Calculated properties

When a free-standing (100) slab of polar orthorhombic (Pca21) ZrO2 with 6 cation layers (polar axis ∥ c, adsorbate-free) is calculated with r2SCAN+rVV10 (remark: this method missed its lab check), the (d_1,2 − d_bulk)/d_bulk for cation planes numbered from the surface (mean over both sides of the slab) is 1.3 %, the (d_2,3 − d_bulk)/d_bulk for cation planes numbered from the surface (mean over both sides of the slab) is 0.9 % and the (d_3,4 − d_bulk)/d_bulk for cation planes numbered from the surface (mean over both sides of the slab) is 0.6 %.
We ran RPBE on r2SCAN geometries on the midpoint of the γ-line for 1/6[11-2] slip on (111) in a disordered fcc Ag0.5Pd0.5 solid solution (solute atoms not allowed to segregate) (remark: not checked against measurements) and found that its E_GSF is 136 mJ/m².